At the r2SCAN and HSE06 level, Sr₃CaCu₂O₆ (space group Cm) shows a C46 of 9.3 GPa. According to r²SCAN, Ca₂CdP₂ (space group Cmc2₁) has a C44 of 33.0 GPa, a C55 of 41.1 GPa and a C66 of 39.3 GPa. At the r²SCAN level, AgBi₄F₁₃ (space group I4̄) shows a C16 of 2.9 GPa. At the r²SCAN level, BaAl(BO₃)F₂ (space group P6̄2c) shows a C11 of 165 GPa, a C12 of 78.9 GPa, a C13 of 41.3 GPa, a C33 of 97.7 GPa and a C44 of 42.5 GPa. According to r2SCAN+rVV10 and r2SCAN, SiS (space group Cmc21) has a C11 of 181 GPa, a C12 of 15.5 GPa, a C13 of 2.9 GPa, a C22 of 26.4 GPa, a C23 of 7.2 GPa and a C33 of 101 GPa. According to r²SCAN, CdGeAsP (space group Cc) has a C44 of 47.2 GPa, a C55 of 47.1 GPa, a C66 of 26.2 GPa, a C15 of -1.0 GPa, a C25 of 1.1 GPa and a C35 of -1.0 GPa. According to r²SCAN, Na2ZnSi3O8 (space group P21) has a C46 of -10.8 GPa. At the r²SCAN level, Bi₃TiSbO₉ (space group P2₁) shows a C11 of 187 GPa, a C12 of 26.2 GPa, a C13 of 58.6 GPa, a C22 of 165 GPa, a C23 of 40.5 GPa and a C33 of 115 GPa. According to r²SCAN, Cu₂Al₂TeS₃ (space group C2) has a C46 of 0.3 GPa. According to r²SCAN, Nb₂P₄O₁₅ (space group P2₁) has a C46 of 6.6 GPa. According to r2SCAN and HSE06, Y₂Cu₂O₅ (space group Pna2₁) has a C44 of 49.6 GPa, a C55 of 70.7 GPa and a C66 of 34.1 GPa. At the r2SCAN+rVV10 and r2SCAN level, HfZrS₆ (space group Pm) shows a C46 of 0.8 GPa. At the r2SCAN+rVV10 and r2SCAN level, SnP2Se6 (space group R3) shows a C11 of 71.0 GPa, a C12 of 17.0 GPa, a C13 of 3.2 GPa, a C33 of 29.4 GPa, a C44 of 7.6 GPa and a C14 of -0.3 GPa. According to r²SCAN, NaTlF₄ (space group P3₁21) has a C11 of 101 GPa, a C12 of 45.6 GPa, a C13 of 54.3 GPa, a C33 of 84.9 GPa, a C44 of 36.6 GPa and a C14 of -11.3 GPa. At the r2SCAN+rVV10 and HSE06 level, C3H10Mn2N2Se2 (space group Cmc21) shows a C44 of 5.8 GPa, a C55 of 6.9 GPa and a C66 of 6.0 GPa. At the r²SCAN level, SbP3O9 (space group Cc) shows a C46 of 10.5 GPa. According to r2SCAN+rVV10 and r2SCAN, Ag2MgSnSe4 (space group I-42m) has a C11 of 59.5 GPa, a C12 of 48.4 GPa, a C13 of 47.1 GPa, a C33 of 66.1 GPa, a C44 of 15.1 GPa and a C66 of 19.8 GPa. At the r2SCAN+rVV10 and r2SCAN level, MgGa2Te2Se2 (space group C2) shows a C44 of 29.7 GPa, a C55 of 14.9 GPa, a C66 of 27.7 GPa, a C15 of -2.0 GPa, a C25 of -0.4 GPa and a C35 of 1.5 GPa. According to r2SCAN+rVV10 and r2SCAN, CdInPS (space group R3m) has a C11 of 108 GPa, a C12 of 48.9 GPa, a C13 of 43.0 GPa, a C33 of 114 GPa, a C44 of 21.0 GPa and a C14 of -9.5 GPa. According to r²SCAN, Ti₃O₃N₂ (space group Cm) has a C11 of 328 GPa, a C12 of 160 GPa, a C13 of 80.2 GPa, a C22 of 363 GPa, a C23 of 152 GPa and a C33 of 329 GPa. At the r²SCAN level, Ge2ON2 (space group Imm2) shows a C44 of 55.3 GPa, a C55 of 92.8 GPa and a C66 of 21.8 GPa. At the r²SCAN level, Mg₂(AsO₄)F (space group Cc) shows a C44 of 59.0 GPa, a C55 of 58.9 GPa, a C66 of 43.6 GPa, a C15 of 3.8 GPa, a C25 of 4.7 GPa and a C35 of 15.6 GPa. At the r²SCAN level, AgGaGeO₄ (space group I4̄) shows a C16 of 1.4 GPa. According to r2SCAN+rVV10 and r2SCAN, Ga₄SnSe₇ (space group Pc) has a C11 of 79.8 GPa, a C12 of 18.7 GPa, a C13 of 12.6 GPa, a C22 of 59.8 GPa, a C23 of 14.6 GPa and a C33 of 65.4 GPa. According to r²SCAN, HoHSe (space group P6̄m2) has a C11 of 188 GPa, a C12 of 52.1 GPa, a C13 of 36.9 GPa, a C33 of 198 GPa and a C44 of 69.6 GPa. At the r²SCAN level, NdTa₇O₁₉ (space group P6̄c2) shows a C11 of 258 GPa, a C12 of 240 GPa, a C13 of 103 GPa, a C33 of 417 GPa and a C44 of 80.8 GPa. According to r²SCAN, Ba5(BO3)3Cl (space group C2221) has a C44 of 21.8 GPa, a C55 of 24.6 GPa and a C66 of 18.1 GPa. At the r2SCAN+U and HSE06 level, MnCr₂SnO₆ (space group R3) shows a C15 of 0.4 GPa. According to r²SCAN, itsiite (Ba₂CaSi₄B₂O₁₄) has a C11 of 173 GPa, a C12 of 78.7 GPa, a C13 of 53.0 GPa, a C33 of 144 GPa, a C44 of 44.8 GPa and a C66 of 47.5 GPa. At the r2SCAN+rVV10 and r2SCAN level, Ag₂In₂SiSe₆ (space group Cc) shows a C46 of -3.6 GPa. At the r²SCAN level, SrTaO₂N (space group Cc) shows a C11 of 333 GPa, a C12 of 93.4 GPa, a C13 of 90.7 GPa, a C22 of 321 GPa, a C23 of 72.7 GPa and a C33 of 275 GPa. At the r2SCAN+rVV10 and r2SCAN level, Sr2MgBiP (space group Cmc21) shows a C11 of 89.0 GPa, a C12 of 29.2 GPa, a C13 of 19.8 GPa, a C22 of 70.8 GPa, a C23 of 21.6 GPa and a C33 of 60.2 GPa.